Computed values

- Cu4HfZrSe6 (space group Pm): LDA (remark: doubtful: it includes the strain energy of another functional's geometry) energy of mixing from Cu2HfSe3 and Cu2ZrSe3 in the P21/m structure 0.116 meV/atom